A surface Hf atom (bonded to 3 O and 4 F, and to O of the adsorbate; 2.2 Å below the adsorbate-free surface's top heavy atom) beside intact adsorbed Mo(CO)6 on fluorinated m-HfO2(-111) slab with 18.3 F atoms per nm² of surface (coverage 0.76 per nm²) was studied in r2SCAN ΔSCF on r2SCAN+rVV10 geometries (remark: its lab check passed, but had no case like this; the surface is metastable, as it has a lower form; its calibration, in a metal, may not carry over; a bond of the surface opens; less sure, as electrons probably drifted into a level that the hole pulls down; less sure for a transition metal in a compound), where its binding energy Eb of the hafnium 4f7/2 level with respect to the vacuum level of the surface without adsorbates (calibrated to one measured line) equals 24.70 eV.

an intermediate in the oxidative addition reaction Ni(PF3)3 + HI → NiHI(PF3)3 in the gas phase (singlet, with both the old and the new bonds) was studied in PW6B95-D3(BJ)//ωB97X-D3(BJ) (remark: not checked against measurements), where its ΔH_298 with respect to the isolated reactants equals -54.0 kJ mol⁻¹.

Within HSE06 on r2SCAN geometries, an O atom (neighbours Ga at 1.87 Å (which has 4 O), In at 2.14 Å (5 O), In at 2.14 Å (4 O); 2.34 Å from the defect) at an O vacancy (charge +1; the missing O was bonded to 2 In and 1 Ga; nearest metals Ga at 1.7 Å, In at 1.9 Å, In at 2.7 Å, Ga at 3.1 Å and Ga at 3.3 Å) in amorphous In-Ga oxide (In:Ga = 1:1) (remark: a learned potential made the glass; this form is never the stable one in HSE06) is found to have an atomic s spin population ρs in the PAW sphere of 0.006 electrons and an atomic p spin population (PAW sphere) of 0.065 electrons.

Within rev-vdW-DF2//r2SCAN+rVV10, the removal of one surface atom as CoH(g) on initially bare CoSi2(111), ending in a Si-Co-Si trilayer, after adsorbing 24.6 H per nm² (1.10 nm² cell) (remark: not checked against measurements; a rebuilt layer, which a real surface needn't reach; an upper bound) is found to have a lowest removal energy found among the sites, with any ligands supplied by the surface of 4.86 eV.

Gd,Ce-codoped polar orthorhombic (Pca2_1) Hf0.5Zr0.5O2 with Gd on 12.5% and Ce on 6.25% of the cation sites and compensating vacancies on 3.12% of the O sites (stress-free, one quasi-random Hf13Zr13Gd4Ce2O62 cell, uniform polarization reversal with oxygen crossing the cation planes, through Pbcm) was studied in r2SCAN+rVV10 (remark: the polar phase is strongly distorted; a more distorted form of the stress-free polar phase is lower; 4f levels left out), where its saddle-point volume per cation site equals 34.40 Å^3 and its computed bandgap (at the transition state) equals 2.12 eV.

a-In-Ga-Zn-O (In:Ga:Zn = 5:1:6) containing an F_i defect (at a site where it rests at charge -1 as a fluoride ion, with F bonded to Zn at 2.07 Å, Zn at 2.11 Å, In at 2.20 Å, Fermi level at the conduction band minimum, against ½F2) was studied in HSE06 (remark: a learned potential made the glass; not checked against measurements; one site in one model), where its E_f (q = -1) equals -3.15 eV.

Within RPBE//rev-vdW-DF2, the reaction SiH3N(CH3)2* → SiH2N(CH3)2* + H* on Ni-terminated δ-Ni2Si(100) (axes b < a < c) precovered with 1.3 iPr-amd per nm² (1.57 nm² cell, iPr-amd: N,N'-diisopropylacetamidinate) (remark: the layer rearranges into a higher form than its reference, and a lower one may exist) is found to have an apparent activation energy relative to the gas-phase reactant of -0.10 eV.

A surface Cl atom (bonded to Si; level with the surface's top heavy atom; one of 9 alike) of β-Si3N4(0001) with 6.0 Cl and 6.0 NH per nm² was studied in r2SCAN ΔSCF on r2SCAN+rVV10 geometries (remark: its lab check passed, but had no case like this), where its Cl 2p3/2 CEBE (vs. vacuum, calibrated to one measured line) equals 205.13 eV.

Within HSE06-D3(BJ)//r2SCAN+rVV10, the reaction [C4H8O]H* + HfCl4 → [C4H8O]HfCl3* + HCl at a full inhibitor layer of butanal (bound by butanal + H* → C4H9O*; 3.0 per nm²) on monoclinic ZrO2(-111), hydroxylated (4.5 bridging OH per nm²) (1.33 nm² cell) (remark: not checked against measurements; an unconfirmed saddle) is found to have an ETS relative to the separated reactants of -1.42 eV and a ΔE‡ (from the adsorbed state) of 0.32 eV.

An O atom (bonded to 2 Hf at 1.96 to 1.97 Å with an angle of 132°; 0.8 Å from the defect's centre; 2.8 Å into the amorphous HfO2 from the electrode's outer plane) at an O vacancy (2.1 Å into the amorphous HfO2 from the electrode's outer plane) in a stack of amorphous HfO2 between TiN(001) electrodes with 5.2 more O per nm² was studied in PBEsol ΔSCF on r2SCAN geometries (remark: atoms' shifts narrowly missed their lab check; one small model of the interface; the stack has a lower, rebuilt form; includes a wider rearrangement of the stack; atoms move off their sites; the shift's zero is unsure by a few tenths of an eV), where its EB(O 1s) − ⟨EB⟩(O 1s in defect-free amorphous HfO2, 3–5.5 Å from the metal) equals -0.36 eV, its O 1s ΔBE, initial-state part (ref. mean line 3–5.5 Å from the metal in defect-free a-HfO2) equals -0.19 eV and its O 1s final-state shift relative to the mean line of defect-free amorphous HfO2 between 3 and 5.5 Å from the metal equals -0.17 eV.

the reaction CH2C* → CHC* + H* on N/Ti-terminated TiN(100) was studied in optB88-vdW//rev-vdW-DF2 (remark: not checked against measurements), where its ΔE of reaction with adsorbates at infinite separation equals 0.84 eV.

Within harmonic transition-state theory on r2SCAN+rVV10//rev-vdW-DF2, scission of SiF2CH3* into SiFCH3* and F* on the (011) face of PtSi terminated by Si (axes b < a < c) (remark: the same calculation in rev-vdW-DF2 missed its lab check on barriers) is found to have a lg(k_fwd/s⁻¹) at 200 °C of 5.5, a lg(k_fwd/s⁻¹) at 300 °C of 6.7, a lg(k_fwd/s⁻¹) at 400 °C of 7.5 and a log10(k_rev/s⁻¹) at 300 °C, per site at unit coverages of 5.4.

Within CCSD(T)//ωB97X-D3(BJ), gaseous IF5 (name: iodine pentafluoride) (remark: not checked against measurements) is found to have an IP_vert of 13.18 eV, an adiabatic ionization energy of 12.63 eV, an EA_v of 0.29 eV, an EA_ad of 2.15 eV and an anion VDE of 4.20 eV.

the antipolar Pbca phase of Hf0.5Zr0.5O2 with 6.25% Ge substitution on the cation sublattice (clamped to the polar phase's (111) plane at -2% biaxial strain, in its own lowest orientation, one quasi-random Hf15Zr15Ge2O64 cell) was studied in HSE06 on r2SCAN+rVV10 geometries (remark: not checked against measurements), where its energy above the polar Pca2_1 film equals -0.4 meV per formula unit.

thermal ALD of NbSi2 on Si-terminated NbSi2(10-12) from NbH3Cp2, then SiH3CH3 (doses: 10 Pa for 2 s then 100 Pa for 10 s, with 5 s purges) was studied in a mean-field microkinetic model on rev-vdW-DF2 (worse than guessing on published processes) (remark: this model missed its lab check; the model has no sink for the precursor's carbon, so any that stays limits growth; saturation is unsure, as dense layers rebuild the surface; no growth of NbSi2, with solid C favoured; that may be false, as this functional puts deposition too far uphill; not yet steady), where its net growth per cycle (GPC) of Nb at 300 °C equals 0.00 atoms/nm² and its net growth per cycle (GPC) of Si at 300 °C equals 0.00 atoms/nm².

Lu-doped wurtzite Al0.67Sc0.33N with Lu on 2.08% of cation sites (stress-free, one quasi-random Al31Sc16LuN48 cell) was studied in r²SCAN (remark: the same calculation in HSE06 missed its lab check), where its computed bandgap (counting any defect levels) equals 3.78 eV.

a supported Cu cluster of 3 atoms on α-SiO2(101) (cristobalite) with 4.9 single SiOH/nm² (lowest form found, unreacted with the surface) was studied in GGA-PBEsol (remark: the same calculation in r2SCAN+rVV10 missed its lab check; may include a change of the surface itself), where its energy gain per atom on clustering of isolated adatoms (positive if clustering is favorable) equals 1.25 eV, its E_detach (one atom to an isolated adatom) equals 1.25 eV, its E_form per atom (vs. bulk metal) equals 2.22 eV and its Eb = (E_slab + n E_atom − E_cluster/slab)/n equals 1.86 eV.

a single Cu adatom at an A-type step on Cu(111) with 50% Sb in the edge row, at every other site was studied in GGA-PBEsol (remark: the same calculation in r2SCAN+rVV10 missed its lab check on barriers; the adatom is metastable, as it's lower once it enters or rearranges the surface; the added element's arrangement is assumed), where its terrace migration energy for hopping, upper terrace equals 0.089 eV, its activation energy for adatom hopping along the foot of the step equals 0.250 eV, its E_hop for descent over the step (from the upper edge) equals 0.889 eV, its Ehrlich–Schwoebel barrier for hopping (step-descent saddle energy minus terrace saddle energy) equals 0.800 eV, its exchange barrier for interlayer transport down the step, measured from the upper-edge site equals 0.398 eV and its ES barrier for descent by exchange, E_saddle(step) − E_saddle(terrace) equals 0.308 eV.

the gas-phase protolysis CoCp(CO)2 + N2H4 → Co(NH2NH)(CO)2 + CpH was studied in PBE0-D3(BJ)//ωB97X-D3(BJ) (remark: the same calculation in ωB97M-V missed its lab check on activation energies), where its singlet TS enthalpy relative to isolated reactants (T = 298 K) equals 132.9 kJ mol⁻¹.

Within HSE06 at r2SCAN's lattice, the phosphorus–arsenic complex (P(N)–As(N)) in wurtzite GaN (charge +2, C1 symmetry, local vibrational mode: the 2nd highest of 2, in a phonon gap) (remark: its lab check passed, but had no case like this) is found to have a harmonic frequency of 447 1/cm.

Within RPBE//rev-vdW-DF2, loss of one H atom from adsorbed SiHCl to the surface, forming SiCl* and H*, on Si-terminated MoSi2(112) in the tetragonal phase (remark: the barrier may be too low, as DFT didn't follow the whole path) is found to have an Ea from the adsorbed reactant of 0.63 eV.

Within B3LYP-D4/C-PCM, intermediate IM2 in the Si-O bond-breaking reaction of HF2⁻(aq) with the SiO2 model cluster Si(OH)F2-OSiH3 (2 further explicit waters, etchant at 1 mol/L, associative path; at this point: adduct) is found to have a r(Si–O_leaving) of 1.738 Å.

Within r²SCAN, an In atom (bonded to 5 O at 2.05 to 2.18 Å) in amorphous-phase InGaZnO4 (defect-free, quenched sample 5) (remark: such values missed their lab check, which had only other elements; a learned potential made the glass) is found to have a nuclear quadrupole interaction constant C_Q(¹¹⁵In) of -99 MHz and an asymmetry parameter η of the electric field gradient tensor of 0.54.

Cl migration by the interstitial mechanism in TiAl3 [I4/mmm] was studied in RPBE on rescaled r2SCAN geometries (remark: not checked against measurements), where its Em (3D diffusion, without ZPE) equals 0.52 eV and its energy barrier to diffusion in 3D with zero-point vibrational energy from r2SCAN equals 0.50 eV.